DFT results

Within HLE17, zinc-blende BP (+2% [110] uniaxial strain) is found to have a computed VBM–CBM gap of 1.95 eV. Experiment gives unstrained BP (F-43m) a band gap of 2.0 eV (298 K).
Within r2SCAN+SOC, BaZnTiSe<sub>4</sub> (space group No. 125) is found to have a computed lowest direct band-gap energy E<sub>dir</sub> of 2.239 eV.